1. Sc6Zn6SnPb2 (C2/m): SevenNet-l3i5 (machine-learned potential) bulk modulus 76 GPa
2. MnFeCoNi5 (P4/mmm): PET-OMat-S (machine-learned potential) bulk modulus 180 GPa